monoclinic BiSbSTe2 in C2/m | PBE+D3(BJ) | volume 30.7 Å^3/atom
monoclinic PdNiGe2 (palladium nickel germanide) in P21/m, (010) face, 7.0 Å slab | DFT-PBE | electron work function 4.31 eV